DFT results

## CuFeV4O12 (space group C2)
r²SCAN+U results
conduction-band effective mass at 5° from the c axis: 4.8 m_e
effective electron mass in the b direction: 7.8 m_e
electron effective mass at 5° from the normal to the bc plane: 25 m_e